Simulation summary

Crystal	Space group	System	Functional	Remark	Result
cubic SrF2	Fm-3m	Y_Sr, on 1 of 8 sublattice sites	r²SCAN	doubtful	total spin magnetic moment of the cell 0.111 Bohr magnetons; highest spin magnetic moment among all atomic sites 0.003 Bohr magnetons
cubic ordered GaP0.5As0.5	F-43m	P_Ga[0] (next to 4 P), cell size N_atoms = 32	GGA-PBEsol	doubtful	total spin magnetic moment of the cell 0.189 Bohr magnetons; highest spin magnetic moment among all atomic sites 0.024 Bohr magnetons
3C-SiC	F-43m	B_C, on 1 of 27 sublattice sites	MS2	doubtful: the moment doesn't fit the electron count, so bands are partly filled on this k-mesh	total spin magnetic moment of the cell 0.790 Bohr magnetons; highest spin magnetic moment among all atomic sites 0.135 Bohr magnetons
NaBiAsBr	R3m	neutral Br vacancy, 28-atom cell	PBE+D3(BJ)	doubtful	total spin magnetic moment of the cell 0.349 Bohr magnetons; highest spin magnetic moment among all atomic sites 0.022 Bohr magnetons
monoclinic Si2GeN4	P21/m	S_N (site 4 of 4), on 1 of 16 sublattice sites	revPBE+D3	-	total spin magnetic moment of the cell 0.995 Bohr magnetons; highest spin magnetic moment among all atomic sites 0.117 Bohr magnetons
orthorhombic ZrO2	Pca21	N_O (3-fold site), on 1 of 16 sublattice sites	GGA-PBEsol	-	total spin magnetic moment of the cell 1 Bohr magnetons
NiO2	-	V_Ni[0] in a sheet, biaxial strain ε∥ = -1.5%, cell size 36 atoms	PBEsol+U	-	total spin magnetic moment of the cell 4 Bohr magnetons; highest spin magnetic moment among all atomic sites 0.641 Bohr magnetons
triclinic InGa4Al2Sb7	P1	V_Sb[0] (site 2 of 7), cell size N_atoms = 28	GGA-PBE	doubtful	total spin magnetic moment of the cell 0.320 Bohr magnetons; highest spin magnetic moment among all atomic sites 0.037 Bohr magnetons
ordered BiSbSe0.5Te2.5	-	Te_Bi[0] in a sheet, cell size N_atoms = 20	LDA	doubtful	total spin magnetic moment of the cell 0.000 Bohr magnetons; highest spin magnetic moment among all atomic sites 0.000 Bohr magnetons
GeSb2SeTe3	-	Cl substituting for Te (next to 3 Ge and 3 Sb) in a sheet, 1 in 12	r²SCAN	doubtful: the moment doesn't fit the electron count, so bands are partly filled on this k-mesh	total spin magnetic moment of the cell 0.556 Bohr magnetons; highest spin magnetic moment among all atomic sites 0.034 Bohr magnetons
orthorhombic Ba2SrTi3O9	Pmm2	V_Ba[0], cell size N_atoms = 30	HSE	doubtful	total spin magnetic moment of the cell 2 Bohr magnetons
rhombohedral ordered GaP0.2As0.8	R3m	Fe_Ga (site 3 of 5), on 1 of 15 sublattice sites	GGA-PBE	doubtful: the moment doesn't fit the electron count, so bands are partly filled on this k-mesh	total spin magnetic moment of the cell 3.938 Bohr magnetons; highest spin magnetic moment among all atomic sites 2.894 Bohr magnetons